Th3B2C3 (space group P2/m, monoclinic), (110) surface, 7.8 Å film by GGA-PBEsol -> E_surf 1.25 J/m2
karrooite (MgTi2O5) (space group Cmcm, orthorhombic), (001) surface, 10.0 Å film by GGA-PBEsol -> E_surf 1.29 J/m2
CoAg2Cu (space group C2/m), (010) surface, 8.0 Å film by PW91 (remark: doubtful: it includes the strain energy of another functional's geometry) -> E_surf 1.16 J/m2
Co-Ni compound CoNi6 (space group C2/m, monoclinic), (100) surface, 14.9 Å film by GGA-PBEsol -> E_surf 2.62 J/m2
body-centered cubic W, (110) surface, 6.7 Å film by LDA+SOC (remark: doubtful: it includes the strain energy of another functional's geometry) -> E_surf 3.76 J/m2 [measured: W (Im-3m): mean surface energy 2.9 J/m² (crystal-vapour)]
calcium strontium fluoride CaSrF4 (space group R-3m, rhombohedral), (11-20) surface, 7.9 Å film by PET-OMAD-S (machine-learned potential) -> E_surf 0.57 J/m2
antifluorite Mg2Ge (space group Fm-3m, cubic), (311) surface, 9.6 Å film by PET-OMat-S (machine-learned potential) -> E_surf 1.05 J/m2
stishovite (SiO2) (space group P42/mnm), (001) surface, 4.0 Å film by r²SCAN -> E_surf 3.26 J/m2 [measured: SiO2 (amorphous): mean surface energy 0.27 J/m² (surface enthalpy)]
monoclinic GaAlO3, (100) surface, 17.3 Å film by GGA-PBE (remark: doubtful: it includes the strain energy of another functional's geometry) -> E_surf 0.53 J/m2
ZrO2 (space group P42/nmc), (100) surface, 10.8 Å film by LAK (remark: doubtful: it includes the strain energy of another functional's geometry) -> E_surf 1.31 J/m2 [measured: ZrO2 (tetragonal, P42/nmc): mean surface energy 0.9 J/m² (powder, nanostructure, surface enthalpy, nanocrystalline, area from XRD crystallite size, oxide melt solution calorimetry)]
brannerite-type CdV2O6, (010) surface, 3.5 Å film by vdW-DF-C09 (remark: doubtful: it includes the strain energy of another functional's geometry) -> E_surf 0.80 J/m2
ruthenium cobalt silicide Ru2Co3Si5 (space group P4/mmm, tetragonal), (110) surface, 8.1 Å film by GGA-PBE (remark: doubtful: it includes the strain energy of another functional's geometry) -> E_surf 1.12 J/m2